Calculated properties

[LDA] hexagonal Sc₄GaAlN₂ (space group P6̄m2) (remark: doubtful: it includes the strain energy of another functional's geometry): formation energy per atom = -1.4 eV atom⁻¹